Calculated properties

Formula  Space group  Case  Method  Remark  Al donor level below the conduction band minimum (HSE06) [eV]  HSE06 energy separation between the deepest defect level and the nearest band edge [eV]
CdZn₂F₆  P4₂/mnm  Al_Zn  a hydrogen-like model (on r2SCAN's band mass)  a hydrogen-like estimate  0.11  0.11